Relaxed structures from a DFT study of interstitial O near the interface of amorphous Al2O3 on amorphous In3GaZn2O8

They can include metastable forms and reference structures, such as a clean host or a free molecule. Learned potentials proposed many of the starting structures, and made any amorphous part.

A periodic cell (Al52Ga10In30O159Zn20, charge +1, net moment 1 μB), relaxed in r2SCAN:
271
Lattice="11 0 0 0 11 0 0 0 26.1985" pbc="T T T"
O 7.538 9.477 0.241
O 0.326 10.066 0.204
In 8.237 3.523 0.399
In 2.555 3.749 0.641
O 5.535 7.162 0.607
Zn 6.933 0.24 0.805
Zn 3.595 0.339 0.768
O 9.221 5.186 1.008
Ga 5.731 5.277 1.043
O 5.983 3.198 1.149
In 3.462 7.455 1.099
In 9.392 9.098 1.076
O 1.309 7.733 1.154
O 3.854 5.218 1.418
In 0.09 6.025 1.415
Zn 0.047 2.426 1.618
O 9.18 2.237 1.707
O 3.272 9.674 1.735
O 3.299 2.034 1.914
Zn 1.335 9.707 1.952
O 1.036 3.986 2.263
O 5.855 0.11 2.432
O 9.449 7.49 2.416
O 0.867 0.792 2.553
O 8.859 10.508 2.578
Zn 8.46 5.726 2.718
In 5.341 2.122 2.79
O 6.524 5.637 2.756
O 3.933 7.264 3.163
Zn 4.131 5.186 3.416
Ga 10.337 0.092 3.496
Ga 2.347 1.528 3.467
Zn 8.876 2.72 3.534
O 0.572 6.51 3.624
O 0.255 9.439 3.641
In 4.287 9.448 3.566
O 7.166 1.958 3.944
O 9.445 4.499 4.014
Ga 10.199 7.737 4.128
In 7.274 10.69 4.149
O 4.713 3.52 4.213
O 6.155 8.919 4.213
O 3.543 0.354 4.287
In 0.652 4.433 4.315
Zn 2.314 7.119 4.292
O 10.042 1.487 4.609
In 6.424 6.884 4.575
O 2.662 5.284 4.825
O 1.775 2.568 4.88
O 8.548 7.123 5.024
O 2.959 8.701 5.242
Zn 1.194 9.486 5.378
In 6.332 2.869 5.63
O 8.836 10.143 5.596
O 6.86 4.982 5.685
O 10.854 8.096 5.917
Zn 4.337 0.478 6.045
O 6.363 0.476 6.003
In 8.967 4.992 6.059
In 3.165 3.861 6.16
O 0.113 4.827 6.317
O 5.189 6.93 6.29
In 9.166 1.025 6.477
Zn 1.194 1.569 6.512
O 4.536 2.355 6.614
O 8.15 2.941 6.755
In 8.875 8.396 6.862
O 1.203 10.639 6.877
Zn 0.398 6.555 7.064
In 3.884 8.223 7.138
Zn 5.881 5.466 7.324
O 10.633 1.949 7.519
O 4.322 10.278 7.625
O 2.142 2.835 7.725
O 9.368 6.422 7.666
O 1.785 7.734 7.899
In 6.453 10.747 8.023
O 4.182 4.709 8.076
O 7.185 8.732 8.051
Ga 0.919 9.441 8.214
O 8.376 0.545 8.404
In 4.026 2.545 8.686
In 7.806 2.762 8.849
O 10.175 9.14 8.829
O 5.965 1.696 8.944
O 6.84 4.81 8.931
In 0.398 3.035 9.056
Zn 8.641 5.597 9.254
O 4.363 7.984 9.259
O 9.474 3.86 9.713
O 1.808 9.66 9.833
In 3.935 10.111 9.816
Zn 2.276 7.488 9.851
O 3.245 1.103 10.001
In 4.81 5.226 10.039
In 6.568 8.126 9.962
In 9.288 0.07 10.193
O 6.05 10.167 10.258
O 10.852 1.381 10.399
O 1.787 3.712 10.435
Ga 10.151 8.027 10.372
O 8.506 7.152 10.471
Zn 1.475 0.444 10.623
O 4.63 3.271 10.715
O 0.542 6.907 10.684
O 7.991 1.695 10.887
Zn 6.005 1.782 10.957
O 3.193 6.287 11.119
O 6.005 6.45 11.21
Ga 3.006 2.696 11.523
O 9.819 9.496 11.549
In 9.312 2.982 11.817
In 1.436 5.275 11.903
O 3.726 9.506 11.928
Zn 7.874 6.287 12.193
O 2.156 1.198 12.329
In 4.471 7.471 12.326
Zn 5.593 10.331 12.47
O 10.776 4.152 12.56
O 6.263 8.555 12.636
O 5.39 1.191 12.667
O 7.952 4.438 12.703
O 2.862 3.971 12.863
O 10.092 1.381 13.208
Ga 9.888 8.921 13.321
O 8.678 7.516 13.543
In 2.413 9.567 13.508
Ga 0.902 1.472 13.588
O 0.617 8.395 13.716
O 3.369 7.726 14.032
O 1.027 5.638 14.201
Ga 5.944 1.815 14.294
O 5.667 3.683 14.317
Al 10.944 4.278 14.301
Al 7.468 4.099 14.369
Zn 3.837 4.256 14.394
In 7.101 8.557 14.541
O 7.72 2.293 14.635
O 1.297 10.94 14.587
O 6.169 10.444 14.678
O 0.884 2.854 14.773
O 9.317 9.903 14.841
Al 0.761 7.147 14.98
In 9.341 1.098 15.127
O 9.445 4.484 15.263
O 7.197 5.617 15.36
O 3.39 9.736 15.673
O 3.997 5.771 15.799
Al 3.675 7.647 15.833
O 4.933 1.427 15.866
O 10.243 7.285 15.889
O 5.57 7.686 15.891
Al 4.969 10.641 15.924
Al 8.82 6.166 16.039
O 1.963 7.065 16.243
O 2.968 3.549 16.27
Al 1.842 10.562 16.274
Al 5.69 5.797 16.364
Al 9.729 8.974 16.371
O 8.049 8.082 16.517
Al 1.229 2.675 16.56
Al 2.329 5.261 16.61
O 10.386 2.082 16.715
O 2.065 1.162 16.883
Al 4.462 2.812 16.944
O 0.363 9.689 16.899
O 8.225 0.321 16.959
O 0.627 4.39 16.963
Al 9.737 3.706 17.219
O 5.654 4.131 17.201
O 5.456 9.827 17.408
Al 6.47 8.221 17.462
O 8.709 10.209 17.517
O 8.801 5.243 17.592
O 7.967 2.894 17.735
O 3.856 7.764 17.845
O 6.481 6.376 17.959
Al 7.186 4.466 18.097
O 2.613 10.256 18.195
O 2.519 5.338 18.377
Al 4.086 9.379 18.437
Al 7.865 1.355 18.503
O 4.165 2.017 18.47
Al 2.499 1.144 18.738
O 1.409 2.636 18.724
Al 0.852 9.638 18.666
Al 2.696 6.972 18.931
Al 1.076 4.431 19.035
O 10.163 3.554 19.073
O 6.442 0.619 19.178
O 1.336 8.028 19.174
O 6.773 8.544 19.207
O 10.176 9.14 19.284
O 0.018 5.808 19.415
O 0.79 0.273 19.49
O 9.293 0.993 19.465
Al 10.856 1.933 19.489
Al 7.161 6.813 19.681
O 7.439 4.756 19.851
Al 9.395 5.077 19.872
Al 10.637 7.476 19.906
Al 5.029 1.56 19.989
O 8.881 6.85 19.991
O 4.505 9.375 20.178
Al 6.354 9.998 20.298
Al 9.454 10.4 20.259
O 3.297 0.903 20.43
O 3.419 6.802 20.53
O 1.812 4.347 20.858
O 5.904 6.416 20.882
O 5.888 2.847 20.964
O 7.948 10.214 21.055
O 0.435 1.955 21.221
Al 6.102 4.655 21.315
Al 4.801 7.777 21.326
Al 0.939 0.243 21.441
O 5.529 0.381 21.387
O 2.032 9.846 21.521
Al 3.754 10.496 21.513
O 9.796 4.67 21.572
Al 2.912 5.522 21.622
O 0.096 7.47 21.62
O 10.394 10.46 21.722
O 6.149 8.805 21.964
Al 1.349 3.139 22.064
O 4.327 4.595 22.191
Al 6.481 1.691 22.313
Al 1.655 8.185 22.38
Al 0.06 5.784 22.488
O 3.584 8.311 22.582
O 8.145 2.306 22.677
Al 7.529 9.596 22.659
O 7.148 4.866 22.819
O 1.844 6.33 22.771
Al 8.797 4.126 22.944
O 2.728 2.453 23
O 0.588 4.075 23.304
O 3.94 10.939 23.308
O 0.991 0.458 23.41
Al 10.425 10.033 23.418
Al 4.113 3.429 23.511
O 8.955 8.926 23.467
O 6.984 0.098 23.553
O 5.553 2.407 23.684
O 9.761 5.899 23.732
Al 2.615 0.901 23.883
O 0.714 8.836 23.854
O 4.962 6.449 24.047
Al 6.51 5.772 24.223
Al 4.094 7.914 24.212
Al 8.54 1.551 24.258
Al 9.203 7.393 24.404
Al 5.376 10.809 24.354
O 9.81 0.344 24.563
O 9.315 3.374 24.584
O 7.507 7.129 24.829
O 5.336 9.104 24.819
Al 0.046 3.859 24.949
O 3.977 3.398 25.296
O 2.768 8.037 25.344
Al 0.5 0.614 25.367
O 2.317 0.629 25.558
O 7.437 1.796 25.643
Al 5.661 2.595 25.587
O 6.554 4.614 25.567
Al 0.977 8.41 25.617
O 5.163 0.772 25.834
O 10.226 7.762 25.788
Al 6.506 8.219 25.824
O 0.429 2.342 25.852
O 0.995 4.96 25.955

A periodic cell (Al52Ga10In30O159Zn20, charge +2), relaxed in r2SCAN:
271
Lattice="11 0 0 0 11 0 0 0 26.1985" pbc="T T T"
O 7.536 9.473 0.25
O 0.323 10.064 0.207
In 8.25 3.516 0.377
In 2.559 3.756 0.637
O 5.551 7.162 0.63
Zn 6.905 0.226 0.802
Zn 3.582 0.34 0.757
O 9.22 5.175 1.028
Ga 5.737 5.273 1.044
In 3.471 7.458 1.098
In 9.393 9.104 1.072
O 5.98 3.196 1.156
O 1.316 7.733 1.158
O 3.86 5.221 1.424
In 0.085 6.035 1.398
Zn 0.059 2.427 1.607
O 9.191 2.249 1.717
O 3.272 9.68 1.736
O 3.306 2.035 1.919
Zn 1.335 9.699 1.95
O 1.041 3.984 2.264
O 9.437 7.497 2.421
O 5.855 0.1 2.454
O 0.869 0.796 2.554
O 8.863 10.512 2.586
Zn 8.457 5.726 2.725
In 5.343 2.123 2.795
O 6.517 5.627 2.779
O 3.94 7.277 3.17
Zn 4.141 5.191 3.412
Ga 10.346 0.095 3.492
Ga 2.35 1.523 3.463
Zn 8.885 2.716 3.541
O 0.568 6.519 3.623
O 0.259 9.441 3.648
In 4.29 9.459 3.561
O 7.171 1.961 3.947
O 9.44 4.495 4.026
Ga 10.195 7.742 4.128
In 7.278 10.687 4.15
O 4.719 3.522 4.235
O 3.543 0.356 4.298
In 0.653 4.447 4.305
Zn 2.313 7.128 4.282
O 6.138 8.927 4.274
O 10.05 1.478 4.625
In 6.422 6.885 4.574
O 2.664 5.289 4.81
O 1.782 2.566 4.883
O 8.542 7.115 5.033
O 2.948 8.709 5.253
Zn 1.187 9.492 5.392
In 6.346 2.854 5.643
O 8.825 10.133 5.611
O 6.859 4.979 5.724
O 10.845 8.101 5.921
Zn 4.35 0.47 6.045
O 6.379 0.492 6.016
In 3.19 3.849 6.116
In 8.977 4.992 6.067
O 0.124 4.841 6.31
O 5.159 6.893 6.285
In 9.174 1.005 6.484
Zn 1.187 1.6 6.509
O 4.537 2.348 6.627
O 8.172 2.936 6.764
In 8.87 8.386 6.874
O 1.119 10.674 6.88
Zn 0.405 6.565 7.062
In 3.88 8.225 7.14
Zn 5.865 5.463 7.334
O 10.631 2.047 7.479
O 4.324 10.274 7.62
O 2.13 2.859 7.718
O 9.373 6.414 7.673
O 1.78 7.754 7.897
In 6.461 10.74 8.03
O 4.177 4.712 8.08
O 7.175 8.72 8.059
Ga 0.906 9.453 8.225
O 8.393 0.551 8.409
In 4.021 2.538 8.688
O 10.165 9.138 8.832
O 5.968 1.7 8.94
In 7.809 2.753 8.86
O 6.823 4.809 8.915
In 0.391 3.062 9.093
Zn 8.633 5.596 9.254
O 4.356 7.985 9.261
O 9.457 3.861 9.725
O 1.808 9.66 9.837
In 3.942 10.108 9.826
Zn 2.273 7.499 9.853
O 3.243 1.093 9.979
In 6.573 8.141 9.994
In 4.787 5.224 10.061
In 9.28 0.063 10.216
O 6.056 10.186 10.245
O 10.861 1.364 10.35
O 1.797 3.75 10.434
Ga 10.145 8.029 10.377
O 8.503 7.147 10.466
Zn 1.486 0.446 10.63
O 4.62 3.26 10.713
O 0.539 6.908 10.673
Zn 5.991 1.734 10.946
O 7.985 1.685 10.891
O 3.185 6.3 11.122
O 6.003 6.441 11.208
Ga 2.995 2.731 11.539
O 9.817 9.493 11.554
In 9.277 2.972 11.859
In 1.411 5.308 11.925
O 3.74 9.517 11.943
Zn 7.885 6.286 12.194
O 2.138 1.245 12.315
In 4.477 7.467 12.333
O 10.783 4.114 12.554
O 6.282 8.554 12.603
Zn 5.576 10.327 12.562
O 5.375 1.198 12.667
O 7.949 4.446 12.705
O 2.879 4.023 12.864
O 10.075 1.37 13.222
Ga 9.892 8.924 13.334
O 8.687 7.509 13.528
In 2.416 9.549 13.524
Ga 0.885 1.476 13.593
O 0.621 8.396 13.716
O 3.381 7.713 14.033
O 0.978 5.666 14.161
Ga 5.933 1.869 14.277
O 5.67 3.722 14.308
Al 10.931 4.281 14.301
Al 7.492 4.121 14.386
Zn 3.837 4.285 14.415
In 7.111 8.522 14.541
O 7.717 2.306 14.602
O 6.136 10.396 14.632
O 1.307 10.947 14.572
O 0.904 2.873 14.762
O 9.3 9.888 14.84
Al 0.741 7.155 14.994
In 9.303 1.077 15.151
O 9.427 4.486 15.258
O 7.199 5.633 15.365
O 3.39 9.736 15.662
O 4.948 1.428 15.843
O 4.003 5.775 15.817
Al 3.678 7.646 15.841
O 10.241 7.305 15.913
O 5.57 7.689 15.893
Al 4.974 10.639 15.913
Al 8.81 6.197 16.068
O 1.963 7.052 16.233
O 2.979 3.554 16.264
Al 1.845 10.569 16.266
Al 5.697 5.803 16.376
Al 9.702 9.006 16.411
O 8.044 8.039 16.506
Al 1.235 2.679 16.555
Al 2.337 5.261 16.626
O 10.398 2.093 16.692
O 8.153 0.318 16.884
O 2.079 1.168 16.868
Al 4.473 2.809 16.934
O 0.378 9.692 16.885
O 0.635 4.397 16.953
Al 9.73 3.7 17.218
O 5.665 4.126 17.194
O 5.458 9.829 17.399
Al 6.484 8.233 17.462
O 8.699 10.202 17.521
O 8.805 5.243 17.602
O 7.983 2.889 17.729
O 3.85 7.769 17.841
O 6.48 6.376 17.967
Al 7.192 4.45 18.102
O 2.621 10.262 18.187
Al 7.884 1.303 18.428
O 2.521 5.337 18.387
Al 4.091 9.383 18.434
O 4.175 2.014 18.454
Al 0.856 9.638 18.649
Al 2.509 1.144 18.725
O 1.413 2.632 18.713
Al 2.7 6.974 18.931
Al 1.077 4.421 19.037
O 10.177 3.558 19.07
O 6.454 0.62 19.172
O 1.339 8.029 19.172
O 6.771 8.542 19.211
O 10.179 9.13 19.265
O 9.297 0.997 19.446
O 0.026 5.804 19.432
O 0.796 0.267 19.484
Al 10.857 1.927 19.481
Al 7.16 6.811 19.68
O 7.441 4.756 19.855
Al 9.392 5.07 19.873
Al 10.64 7.477 19.89
Al 5.045 1.565 19.97
O 8.886 6.848 19.992
O 4.51 9.38 20.177
Al 9.452 10.4 20.227
Al 6.364 10.01 20.284
O 3.309 0.913 20.417
O 3.425 6.803 20.527
O 1.817 4.337 20.854
O 5.909 6.421 20.892
O 5.878 2.858 20.961
O 7.956 10.208 21.048
O 0.438 1.948 21.214
Al 6.101 4.66 21.317
Al 4.805 7.785 21.324
Al 0.939 0.234 21.42
O 5.539 0.389 21.385
O 2.05 9.851 21.526
Al 3.768 10.517 21.5
O 9.787 4.663 21.576
Al 2.917 5.516 21.608
O 0.107 7.464 21.611
O 10.398 10.441 21.699
O 6.144 8.813 21.977
Al 1.356 3.127 22.059
O 4.324 4.599 22.201
Al 6.473 1.706 22.297
Al 1.672 8.195 22.382
Al 0.052 5.763 22.491
O 3.584 8.284 22.591
Al 7.539 9.592 22.65
O 8.139 2.295 22.674
O 1.83 6.328 22.747
O 7.146 4.856 22.823
Al 8.784 4.093 22.938
O 2.73 2.44 23
O 0.596 4.068 23.298
O 3.947 10.932 23.303
O 0.981 0.446 23.407
Al 10.432 10.033 23.401
Al 4.112 3.422 23.512
O 8.964 8.919 23.46
O 7.005 0.096 23.566
O 5.554 2.4 23.687
O 9.777 5.902 23.741
Al 2.611 0.883 23.872
O 0.715 8.829 23.851
O 4.966 6.439 24.086
Al 8.499 1.494 24.245
Al 6.519 5.765 24.229
Al 4.102 7.908 24.218
Al 5.383 10.804 24.349
Al 9.211 7.394 24.405
O 9.803 0.329 24.558
O 9.31 3.37 24.581
O 7.516 7.124 24.835
O 5.338 9.101 24.828
Al 0.042 3.852 24.939
O 3.98 3.395 25.3
O 2.771 8.033 25.346
Al 0.491 0.609 25.357
O 2.309 0.622 25.549
Al 5.66 2.591 25.591
O 6.564 4.609 25.576
Al 0.98 8.41 25.615
O 7.433 1.786 25.653
O 5.163 0.764 25.837
O 0.422 2.336 25.849
O 10.231 7.754 25.799
Al 6.51 8.212 25.825
O 0.99 4.952 25.953

A periodic cell (Al52Ga10In30O159Zn20, charge -1, net moment 1 μB), relaxed in r2SCAN:
271
Lattice="11 0 0 0 11 0 0 0 26.1985" pbc="T T T"
O 7.544 9.469 0.238
O 0.342 10.069 0.204
In 8.27 3.518 0.353
In 2.563 3.742 0.625
O 5.56 7.162 0.632
Zn 6.929 0.229 0.802
Zn 3.606 0.332 0.76
O 9.23 5.184 1.013
Ga 5.743 5.265 1.036
O 5.977 3.188 1.132
In 3.479 7.454 1.097
In 9.399 9.104 1.075
O 1.321 7.731 1.155
O 3.861 5.215 1.406
In 0.094 6.03 1.405
Zn 0.051 2.426 1.606
O 9.182 2.249 1.703
O 3.276 9.673 1.737
O 3.292 2.031 1.906
Zn 1.339 9.713 1.957
O 1.042 3.986 2.257
O 5.849 0.112 2.423
O 9.44 7.497 2.417
O 0.862 0.801 2.556
O 8.856 10.513 2.576
Zn 8.462 5.72 2.717
In 5.343 2.124 2.777
O 6.528 5.626 2.752
O 3.925 7.26 3.165
Zn 4.127 5.18 3.412
Ga 10.333 0.098 3.497
Ga 2.34 1.547 3.472
Zn 8.862 2.721 3.531
O 0.56 6.517 3.617
O 0.251 9.446 3.643
In 4.27 9.446 3.58
O 7.157 1.962 3.944
O 9.437 4.497 4.018
Ga 10.183 7.74 4.135
O 4.711 3.514 4.187
O 6.15 8.92 4.196
In 7.263 10.7 4.157
O 3.518 0.351 4.279
In 0.643 4.438 4.305
Zn 2.301 7.12 4.293
O 10.025 1.487 4.61
In 6.423 6.883 4.569
O 2.659 5.284 4.811
O 1.757 2.578 4.888
O 8.536 7.133 5.026
O 2.932 8.704 5.242
Zn 1.175 9.497 5.402
In 6.293 2.868 5.635
O 8.807 10.155 5.615
O 6.848 4.988 5.671
O 10.83 8.111 5.917
Zn 4.29 0.49 6.048
O 6.317 0.488 5.982
In 8.956 4.971 6.074
In 3.112 3.91 6.216
O 0.115 4.864 6.293
O 5.172 6.938 6.271
In 9.167 1.039 6.497
Zn 1.162 1.612 6.547
O 4.474 2.371 6.596
O 8.111 2.944 6.747
In 8.854 8.402 6.89
O 1.12 10.673 6.889
Zn 0.371 6.577 7.076
In 3.882 8.227 7.149
Zn 5.88 5.485 7.318
O 10.587 2.083 7.491
O 4.293 10.27 7.589
O 9.35 6.411 7.666
O 2.1 2.865 7.762
O 1.769 7.758 7.892
O 4.161 4.732 8.041
In 6.431 10.753 7.999
O 7.169 8.741 8.078
Ga 0.899 9.472 8.243
O 8.364 0.552 8.404
In 3.986 2.536 8.692
O 10.154 9.139 8.83
O 5.952 1.738 8.874
In 7.791 2.784 8.866
O 6.821 4.819 8.908
In 0.35 3.042 9.134
Zn 8.614 5.612 9.279
O 4.389 8.017 9.266
O 9.423 3.868 9.755
Zn 2.209 7.495 9.849
In 3.917 10.077 9.836
O 3.241 1.03 9.913
O 1.779 9.626 9.865
In 4.772 5.224 10.021
In 6.56 8.218 10.053
In 9.262 0.085 10.215
O 6.026 10.291 10.183
O 10.877 1.315 10.333
O 1.757 3.816 10.437
O 8.482 7.203 10.446
Ga 10.122 8.078 10.413
Zn 1.523 0.455 10.668
O 4.565 3.261 10.686
O 0.476 6.914 10.689
Zn 5.935 1.538 10.854
O 7.947 1.68 10.88
O 3.144 6.306 11.049
O 5.994 6.426 11.169
Ga 2.956 2.865 11.584
O 9.81 9.534 11.583
In 9.174 2.941 11.959
In 1.329 5.349 11.952
O 3.68 9.513 11.988
Zn 7.874 6.378 12.171
O 2.115 1.374 12.29
In 4.462 7.449 12.262
O 10.814 3.961 12.543
O 6.255 8.595 12.48
O 5.277 1.259 12.622
O 8.027 4.585 12.719
Zn 5.417 10.355 12.723
O 2.878 4.175 12.879
O 10.034 1.33 13.259
Ga 9.873 9.014 13.399
O 8.66 7.597 13.517
Ga 0.85 1.463 13.588
In 2.412 9.399 13.634
O 0.559 8.373 13.791
O 3.401 7.487 13.977
Ga 5.863 2.135 14.098
O 0.741 5.7 14.116
O 7.695 2.388 14.276
O 5.71 3.966 14.284
Al 10.885 4.2 14.292
Al 7.624 4.222 14.405
Zn 3.856 4.513 14.386
In 7.028 8.458 14.496
O 1.329 10.947 14.521
O 6.099 10.298 14.589
O 0.933 2.86 14.763
O 9.289 9.949 14.9
Al 0.62 7.128 15.077
In 9.142 1.116 15.179
O 9.392 4.245 15.274
O 7.291 5.714 15.418
O 5.065 1.574 15.736
O 3.076 9.383 15.685
Al 3.618 7.627 15.832
O 4.016 5.754 15.924
O 5.553 7.65 15.882
Al 5.898 0.05 16.136
O 10.173 7.377 16.052
O 1.916 6.909 16.223
Al 1.825 10.525 16.221
O 2.984 3.533 16.279
Al 8.701 6.416 16.322
Al 5.735 5.796 16.39
O 7.508 0.658 16.493
Al 1.234 2.624 16.535
Al 9.633 9.177 16.539
O 7.99 8.152 16.573
O 10.404 2.017 16.709
Al 2.339 5.198 16.673
O 2.103 1.127 16.845
Al 4.505 2.838 16.887
O 0.371 9.716 16.924
O 0.636 4.346 16.969
Al 9.74 3.65 17.181
O 5.736 4.113 17.198
O 5.457 9.848 17.351
Al 6.412 8.237 17.461
O 8.825 5.213 17.643
O 8.837 10.422 17.635
O 8.094 2.818 17.775
O 3.875 7.761 17.864
O 6.512 6.398 17.956
Al 7.252 4.319 18.13
Al 8.038 1.05 18.202
O 2.624 10.278 18.238
O 4.247 1.98 18.384
O 2.524 5.315 18.427
Al 4.088 9.409 18.369
Al 2.555 1.138 18.686
O 1.448 2.602 18.726
Al 0.875 9.648 18.654
Al 2.708 6.968 18.933
Al 1.058 4.399 19.03
O 6.525 0.58 19.126
O 10.24 3.566 19.085
O 1.359 8.035 19.183
O 6.748 8.536 19.208
O 10.203 9.134 19.296
O 0.043 5.817 19.428
O 0.795 0.254 19.522
O 9.304 1.038 19.525
Al 10.87 1.917 19.489
Al 7.168 6.81 19.654
Al 9.419 5.075 19.847
Al 5.13 1.551 19.897
O 7.449 4.746 19.859
Al 10.657 7.482 19.902
O 8.89 6.848 19.973
O 4.53 9.397 20.152
Al 6.399 10.033 20.22
Al 9.471 10.423 20.228
O 3.38 0.938 20.376
O 3.435 6.803 20.531
O 5.889 2.867 20.93
O 1.825 4.339 20.869
O 5.921 6.426 20.88
O 7.974 10.15 21.034
O 0.459 1.944 21.235
Al 6.121 4.668 21.294
Al 4.814 7.804 21.296
Al 0.935 0.228 21.415
O 5.595 0.396 21.359
O 2.08 9.879 21.546
Al 3.8 10.548 21.454
O 9.797 4.677 21.571
Al 2.925 5.522 21.615
O 0.117 7.475 21.621
O 10.399 10.445 21.723
O 6.132 8.798 22.024
Al 1.373 3.127 22.061
O 4.343 4.601 22.199
Al 6.487 1.731 22.253
Al 1.682 8.18 22.373
Al 0.075 5.779 22.474
O 3.588 8.264 22.586
Al 7.549 9.568 22.631
O 8.15 2.29 22.671
O 7.162 4.854 22.815
O 1.853 6.317 22.771
Al 8.806 4.089 22.928
O 2.746 2.427 22.998
O 0.605 4.059 23.298
O 3.98 10.937 23.274
O 0.988 0.441 23.436
Al 10.441 10.017 23.41
Al 4.127 3.415 23.496
O 8.971 8.909 23.466
O 7.043 0.078 23.573
O 5.574 2.398 23.665
O 9.805 5.904 23.744
Al 2.632 0.864 23.862
O 0.732 8.825 23.857
O 4.975 6.427 24.116
Al 8.472 1.437 24.223
Al 6.531 5.759 24.22
Al 4.109 7.897 24.207
Al 5.405 10.791 24.328
Al 9.225 7.388 24.404
O 9.806 0.317 24.567
O 9.32 3.381 24.578
O 7.528 7.116 24.833
O 5.339 9.096 24.83
Al 0.049 3.857 24.933
Al 0.512 0.611 25.343
O 3.994 3.389 25.283
O 2.785 8.034 25.349
O 2.338 0.618 25.545
O 7.44 1.779 25.642
Al 5.67 2.58 25.576
O 6.582 4.606 25.567
Al 0.992 8.411 25.617
O 5.173 0.757 25.812
O 0.442 2.338 25.845
O 10.238 7.764 25.798
Al 6.516 8.205 25.819
O 1 4.952 25.95
